DFT results

* a-InGaZnO₄ at a low density of 5.24 g/cm³, O atom (bonded to 2 Ga and 1 Zn; 3.74 Å from the defect) at an O vacancy holding one H (charge -1; as H on metal; the missing O was bonded to 2 In and 2 Zn; nearest metals In at 1.5 Å, In at 2.1 Å, Zn at 2.5 Å, Zn at 2.6 Å and Ga at 3.9 Å): r2SCAN (remark: not checked against measurements; a learned potential made the glass; metals trap two of the electrons, and in HSE06 such forms are almost never as stable as charge +1; without the cell's charged background, about 0.2 eV higher per unit of positive charge; with the core hole its sign may differ) initial-state O 1s binding-energy shift (relative to its element's mean in the defect-free film) -0.47 eV, initial-state O 1s binding-energy shift (relative to the same atom without the defect) 0.01 eV
* a-SiO₂ with a surface OH coverage of 4.1 per nm², reaction [C2H3O2]* + Mo(NMe2)4 → NMe2* + [C2H3O2]Mo(NMe2)3 (Mo(NMe2)4 = tetrakis(dimethylamido)molybdenum) at a full inhibitor layer of acetic acid (bound by AcOH + OH* → C2H3O2* + H2O; 3.4 per nm²), less one molecule per cell,, 1.45 nm² periodic slab, gas held at 10 Pa: transition-state theory on rev-vdW-DF2//r2SCAN+rVV10 (remark: not checked against measurements; from a constrained structure, not a true saddle; one patch of a glass that a learned potential made; the slab has a lower form; with estimated vibrations) log10 of the net rate per site in s⁻¹, ignoring competing reactions (150 °C) -8.6, log10 of the net rate per site in s⁻¹, ignoring competing reactions (250 °C) -7.9, log10 of the net rate per site in s⁻¹, ignoring competing reactions (350 °C) -7.4
* clean a-HfO₂, etch step *OH + *OH → *O + H2O(g) (H2O forming from OH and a neighbouring OH; once the site has reacted with 2 HCl), 1.19 nm² supercell: ωB97M-V//r2SCAN+rVV10 (remark: not checked against measurements; one patch of a glass that a learned potential made; the initial surface may have a lower form) activation barrier 1.26 eV, reverse barrier (from the adsorbed products) 0.34 eV
* reaction Ru(MeCp)2(g) + 12 H2(g) → Ru(s) + 5/2 C2H4(g) + 7 CH4(g): CCSD(T) with measured sublimation enthalpies reaction enthalpy at 298 K -5.72 eV